Computed values

formula & system & theory & remark & ΔE_des of the etch product [eV] \\
\hline
fluorinated α-Al2O3(0001), θ(F) = 15.3 nm⁻² & reaction AlH2* + F* → Al vacancy + AlH2F(g) at a top Al atom (originally bonded to 3 O and 3 F), simulation cell with a 1.37 nm² cross-section parallel to the surface & HSE06-D3(BJ)//r2SCAN+rVV10 & not checked against measurements & 3.86 \\
ZrF4 (β polymorph), (-111) surface & reaction Zr(NMe2)* + 3 F* → Zr vacancy + ZrF3(NMe2)(g) at a top Zr atom (originally bonded to 6 F), simulation cell with a 1.80 nm² cross-section parallel to the surface & HSE06-D3(BJ)//r2SCAN+rVV10 & not checked against measurements & 2.75 \\
HfF4(100) facet & reaction Hf(CH3COO)3* + F* → Hf vacancy + HfF(CH3COO)3(g) at a top Hf atom (originally bonded to 6 F), simulation cell with a 1.52 nm² cross-section parallel to the surface & RPBE//r2SCAN+rVV10 & not checked against measurements & 0.82 \\
amorphous HfO2 with 6.7 F per nm² & reaction Hf(PMe3)2* + 4 F* → Hf vacancy + HfF4(PMe3)2(g) at a top Hf atom (originally bonded to 5 F and 1 O), 1.19 nm² cell & RPBE//r2SCAN+rVV10 & not checked against measurements; a state may be metastable; crowded by its periodic images; one patch of a glass that a learned potential made; the surface is metastable, as it has a lower form & 0.90 \\
HfF4(100) facet & reaction HfBr2* + 2 F* → Hf vacancy + HfF2Br2(g) at a top Hf atom (originally bonded to 6 F), simulation cell with a 1.52 nm² cross-section parallel to the surface & RPBE//r2SCAN+rVV10 & not checked against measurements; a state may be metastable & 0.09 \\
α-AlF3(01-12) with an added AlF3 monomer & reaction Al(Me2amd)3* → Al(Me2amd)3(g) (Me2amd = N,N'-dimethylacetamidinate) at the added Al atom (originally bonded to 5 F), simulation cell with a 1.92 nm² cross-section parallel to the surface & HSE06-D3(BJ)//r2SCAN+rVV10 & not checked against measurements; a state may be metastable & 3.08 \\